{"compound": "BaCaZn2Ge2", "space_group": "P-3m1", "system": "no spin", "method": "r2SCAN", "density ρ [g/cm3]": 5.15, "cohesive energy per atom [eV atom⁻¹]": 3.08, "Fermi-level density of states [per eV per atom]": 0.153}
{"compound": "rhombohedral CaTi(BO3)2", "space_group": "R-3, rhombohedral", "method": "HSE06 under pressure (with r2SCAN's cells and pressures)", "change in the lowest direct HSE06 energy gap per unit volumetric strain [eV]": -2.99}
{"compound": "trigonal KSbTeO6", "space_group": "P-31c, trigonal", "method": "r2SCAN", "magnetization M [μB per atom]": 0.0}
{"compound": "monoclinic Sr(SCN)2", "space_group": "C2/c, monoclinic", "method": "HSE06", "computed minimum direct band gap [eV]": 5.08}
{"compound": "monoclinic SnIrTe", "space_group": "P21/c, monoclinic", "system": "(1 0 0) surface", "method": "r2SCAN", "ionization potential (IP) [eV]": 5.1}
{"compound": "hexagonal SrHgSn", "space_group": "P63mc, hexagonal", "method": "r2SCAN+rVV10", "magnetization M [μB per atom]": 0.0}
{"compound": "tetragonal MgAu2SnS4", "space_group": "P-42m, tetragonal", "method": "r2SCAN", "density ρ [g/cm3]": 5.89, "energy relative to the most stable decomposition products [meV per atom]": 177, "cohesive energy per atom [eV atom⁻¹]": 3.42}
{"compound": "hexagonal MnOs3", "space_group": "P63/mmc, hexagonal", "method": "r2SCAN+DMFT at 600 K with a fixed double counting, paramagnetic", "band gap of the paramagnetic state from DMFT [eV]": 0.0, "correlation-induced mass enhancement calculated with DMFT": 1.20, "linear specific-heat coefficient γ (DMFT, per f.u.) [mJ/(mol K²)]": 8.9, "maximum DMFT instantaneous local moment √⟨m_z²⟩ [μB]": 2.02, "max. long-lived local moment mz (DMFT, PM phase) [μB]": 0.30}
{"compound": "monoclinic AlCrCl6", "space_group": "C2, monoclinic", "method": "r2SCAN", "remark": "the magnetic order is undecided", "largest site-resolved magnetic moment [μB]": 2.69, "magnetisation μ0M [T]": 0.19, "energy of the lowest non-ferromagnetic order relative to the ferromagnetic state [meV per magnetic atom]": 0.0}
{"compound": "orthorhombic LaSiAs3", "space_group": "Pna21, orthorhombic", "system": "(1 1 0) surface", "method": "r2SCAN", "ionization potential (IP) [eV]": 4.4}
{"compound": "stannite CuZn2GaSe4", "method": "r2SCAN", "ΔEf [eV atom⁻¹]": -0.7}
{"compound": "orthorhombic HfNb3", "space_group": "Immm, orthorhombic", "method": "r2SCAN", "ΔEf [eV atom⁻¹]": 0.0}
{"compound": "Ba2ScOsO6", "space_group": "Fm-3m", "method": "r2SCAN", "volume [Å³ per atom]": 14}
{"compound": "tetragonal Zr2Zn", "space_group": "I4/mmm, tetragonal", "system": "(1 1 2) surface", "method": "r2SCAN", "specific surface energy [J m-2]": 1.8}
{"compound": "tetragonal LiAlGeS4", "space_group": "I-4, tetragonal", "method": "r2SCAN", "density ρ [g/cm3]": 2.59, "energy relative to the most stable decomposition products [meV per atom]": 17, "cohesive energy per atom [eV atom⁻¹]": 3.98}
{"compound": "orthorhombic BaMnGeS4", "space_group": "Fdd2, orthorhombic", "method": "r2SCAN+rVV10", "density ρ [g/cm3]": 3.63, "energy relative to the most stable decomposition products [meV per atom]": -8, "cohesive energy per atom [eV atom⁻¹]": 4.44}
{"compound": "tetragonal Cu4MnSe4", "space_group": "I-42m, tetragonal", "method": "HSEsol", "remark": "the magnetic order is undecided", "magnetization M [μB per atom]": 0.3}
{"compound": "tetragonal Hg3ZnTe4", "space_group": "I-42m, tetragonal", "method": "r2SCANh", "magnetization M [μB per atom]": 0.0}
{"compound": "trigonal Mo2TeS3", "space_group": "P3m1, trigonal", "method": "r2SCAN+rVV10", "magnetization M [μB per atom]": 0.0}
{"compound": "orthorhombic Mn2Pd3", "space_group": "Cmcm, orthorhombic", "method": "r2SCAN", "ΔEf [eV atom⁻¹]": -0.5}
{"compound": "orthorhombic Sr2PdO3", "space_group": "Immm, orthorhombic", "system": "start: r²SCAN", "method": "GW (G₀W₀@r2SCAN)", "computed band gap [eV]": 2.2}
{"compound": "cubic TaZn3", "space_group": "Pm-3m, cubic", "method": "r2SCAN", "computed band gap [eV]": 0.0}
{"compound": "hexagonal ThFe4Co", "space_group": "P-6m2, hexagonal", "method": "r2SCAN", "density ρ [g/cm3]": 9.39, "energy relative to the most stable decomposition products [meV per atom]": 64, "cohesive energy per atom [eV atom⁻¹]": 4.91, "Fermi-level density of states [per eV per atom]": 0.63}
{"compound": "monoclinic TiSn9O20", "space_group": "C2/m, monoclinic", "system": "(0 1 0) surface", "method": "r2SCAN", "specific surface energy [J m-2]": 1.3}
{"compound": "orthorhombic AgSbS", "space_group": "Pnma, orthorhombic", "system": "(1 0 0) surface", "method": "r2SCAN+rVV10", "ionization potential (IP) [eV]": 4.8}
{"compound": "tetragonal Hf2Ni", "space_group": "I4/mcm, tetragonal", "system": "(3 1 0) surface, no spin", "method": "r2SCAN", "workfunction [eV]": 3.8}
{"compound": "trigonal Sr3ZnTa2O9", "space_group": "P-3m1, trigonal", "system": "(10-10) surface", "method": "r2SCAN", "remark": "may be polar", "specific surface energy [J m-2]": 1.8}
{"compound": "tetragonal MnRh4Sn6", "space_group": "I-42m, tetragonal", "method": "r2SCAN", "remark": "the magnetic order is undecided", "largest site-resolved magnetic moment [μB]": 4.57, "magnetisation μ0M [T]": 0.00, "absolute value of the spin polarization at EF [%]": 0.00, "energy of the lowest non-ferromagnetic order relative to the ferromagnetic state [meV per magnetic atom]": -2.8}
{"compound": "orthorhombic Ba3CrO6", "space_group": "Cmc21, orthorhombic", "method": "r2SCAN", "magnetization M [μB per atom]": 0.0}
{"compound": "orthorhombic Na2MgBr4", "space_group": "Cmmm, orthorhombic", "system": "wavelength: 589", "method": "HSE06 with independent particles", "α at 589 nm based on the HSE06 electronic structure [per μm]": 0, "HSE06 high-frequency dielectric constant in the independent-particle approximation": 2.85, "Abbe number from the HSE06 band structure": 37.4}
{"compound": "rhombohedral BaSr2(PO4)2", "space_group": "R-3m, rhombohedral", "method": "r2SCAN", "density ρ [g/cm3]": 4.81, "energy relative to the most stable decomposition products [meV per atom]": 13, "cohesive energy per atom [eV atom⁻¹]": 5.85}
{"compound": "wurtzite CdS", "space_group": "P63mc, hexagonal", "method": "r2SCAN", "computed minimum direct band gap [eV]": 1.63, "observed": "band gap 2.4 eV (295 K)"}